| Compound | Symmetry | Case | Functional | Remark | Result |
|---|---|---|---|---|---|
| ordered GaP$_{0.5}$Sb$_{0.5}$ | R3m, No. 160 | - | r2SCAN | - | E$_{form}$ -0.3 eV/atom |
| Ba$_2$ZrPbO$_6$ | Fm$\bar{3}$m, No. 225 | biaxial ε$_∥$ = -0.75%, (111) plane | PBEsol | doubtful | reciprocal of the direction-averaged inverse hole effective mass 1.233 m_e |
| Fe$_2$Pt$_2$Co$_3$ | I4/mmm, No. 139 | +3% biaxial strain in (100), no Poisson relaxation | PBE | - | N(E) within ~0.2 eV of E$_F$ 1.118 states/eV per atom; DOS spin polarization near E$_F$ -68.42 %; largest on-site spin moment 2.850 Bohr magnetons; total energy per atom referenced to zero strain 29.68 meV atom⁻¹; mean biaxial stress (tension positive) 11.79 GPa |
| Ta$_3$WO$_8$ | P2/m, No. 10 | - | PBE | - | N(E) within ~0.4 eV of E$_F$ 0.374 states/eV per atom |
| Hf$_2$NbTiO$_8$ | P$\bar{4}$2m, No. 111 | biaxial ε$_∥$ = +1.5%, (001) plane | r2SCAN+rVV10 | doubtful | N(E) within ~0.4 eV of E$_F$ 0.351 states/eV per atom |
| ordered Ba$_{0.5}$Sr$_{0.5}$Hf$_{0.5}$Ti$_{0.5}$O$_3$ | Pmm2, No. 25 | -4.5% biaxial strain in (001), no Poisson relaxation | LDA | - | computed band-gap energy 2.7 eV |
| InGaO$_3$ | R3c, No. 161 | - | PBE | - | E$_{form}$ -1.6 eV/atom |
| TiVO$_4$ | Pc, No. 7 | biaxial ε$_∥$ = +3%, (010) plane | r2SCAN | doubtful: the average over energy may be far from the value at the Fermi level itself, and can even change the other way | DOS spin polarization near E$_F$ 99.74 % |